Simulation summary

compound; symmetry; theory; bulk elastic modulus [GPa]
CaMgTi4O8; Amm2, #38; PBEsol; 199
MnPtGe; P-6m2, #187; PBEsol; 154